compound	case	method	remark	nuclear quadrupole coupling constant C_Q of ¹⁷O [MHz]	quadrupolar asymmetry
melt-quenched amorphous InGaZnO4 (quench rate 270 K/ps)	O atom (bonded to 2 Ga and 1 Zn; 2.94 Å from the defect) at an O vacancy (charge 0; the missing O was bonded to 1 In, 1 Ga and 2 Zn; nearest metals In at 1.6 Å, Zn at 1.8 Å, Ga at 2.3 Å, Zn at 2.8 Å and Ga at 3.4 Å)	r2SCAN	such values missed their lab check; a learned potential made the glass	5.49	0.78